DFT results

Neutral interstitial H (H$_\text{i}$) in Al1 Ga3 Ge1 O8 [Cm, No. 8] (supercell size: 26 atoms, reference: pure elements) was studied in PBEsol, where its formation energy equals 1.50 eV.
Within SevenNet-0+D3(BJ) (machine-learned potential), a neutral Si vacancy in stishovite (SiO2) [P42/mnm] (under +1.2% of biaxial strain in the (001) plane, 24-atom cell, Si-rich) is found to have a formation energy of 15.21 eV.
Within LDA, a neutral N vacancy (V$_\text{N}$) in willemite-II silicon nitride [I$\bar{4}$3d, No. 220] (supercell of 28 atoms, under nitrogen-rich conditions) (remark: doubtful: it includes the strain energy of another functional's geometry) is found to have a formation energy of 6.25 eV.
Within r²SCAN, a neutral Mg vacancy (site 1 of 2) in MgZn2Te3 [Cm] (36-atom cell, from the pure elements) is found to have a formation energy of 3.81 eV.